formula & symmetry & method & remark & highest Γ-point phonon frequency [1/cm] \\
\hline
Hf2 Pd1 Pt1 & No. 123 & PBEsol & without LO-TO splitting & 151 \\
elpasolite Cs2KAlF6 & - & r2SCAN & without LO-TO splitting & 566 \\